## CuSrSF in P4/nmm, #129
OFR2 results
E_form: -2.15 eV per atom

## intermetallic TiNbRh6In4 in Pmmm, #47
SevenNet-l3i5 (machine-learned potential) results
energy relative to the I4/mmm ordering: -1.272 meV atom⁻¹

## Ni5IrGe3 (nickel iridium germanide) in Amm2, #38
MACE-MPA-0 (machine-learned potential) results
bulk modulus K: 190 GPa

## Ba4NiAgO8 in Cmmm
LDA results
magnetic moment per atom: 0.05 μB per atom

## KH2PO3S in Cm, #8
PBEsol results
remark: without LO-TO splitting
highest-frequency Γ mode without LO–TO splitting: 2271 cm⁻¹

## Sr2FeIr4Ge3 (strontium iron iridium germanide) in P-4m2, #115, +1.5% [110] uniaxial strain, lateral dimensions fixed
PBEsol results
magnetic moment per atom: 0.31 μB per atom

## intermetallic CrFe2Pd in Fm-3m, #225
PET-OMat-S (machine-learned potential) results
remark: not the ground state
E_form: 0.23 eV per atom

## intermetallic TaWCo3Cu in R3m, #160
WC results
magnetic moment per atom: 0.42 μB per atom

## MoCrPt6 in P4/mmm
SevenNet-l3i5 (machine-learned potential) results
G_VRH: 74.65 GPa
isotropic Young's modulus in the Voigt–Reuss–Hill (VRH) scheme: 201.5 GPa
elastic stiffness coefficient c11: 290.5 GPa
elastic stiffness coefficient c12: 193.2 GPa
elastic stiffness coefficient c13: 187.6 GPa
elastic stiffness coefficient c33: 289.3 GPa

## intermetallic Nb2Co in I4/mcm, #140
PBEsol+DMFT results
largest long-lived d-shell local moment in the paramagnetic state: 0.098 μ_B
largest instantaneous d-shell magnetic moment: 1.746 μ_B
quasiparticle mass enhancement: 1.169

## ZnZrF6 (zinc zirconium fluoride) in R-3, #148
PBEsol results
remark: doubtful: the cell is unstable against strain in DFT
elastic stiffness coefficient c11: 24.33 GPa
elastic stiffness coefficient c12: -32.61 GPa
elastic stiffness coefficient c13: -9.69 GPa
elastic stiffness coefficient c33: 35.32 GPa
elastic stiffness coefficient c44: -10.48 GPa

## In3AuAl3Ge2 in P-62m, +1.2% biaxial strain in the (10-10) plane
PBEsol results
volume: 20.0 Å³ per atom

## HfMoVS6 (hafnium molybdenum vanadium sulfide) in P312, #149
r2SCAN+D3(BJ) results
E_form: -1.18 eV per atom

## intermetallic TiTaCo3Ni in R3m, #160
r2SCAN results
remark: doubtful
E_form: -0.20 eV per atom

## Sb2Ga2P3As in P3m1, #156
r2SCAN results
ρ_calc: 4.308 g cm⁻³
average nearest-neighbour interatomic distance: 2.475 Å
unit cell dimension a: 3.846 Å
c: 16.57 Å
average of the 4 shortest interatomic distances from the Sb site: 2.886 Å

## Ga4Al2As3Sb3 in P3m1, +3% biaxial strain in the (0001) plane
N12-SX results
theoretical lowest direct bandgap: 0.267 eV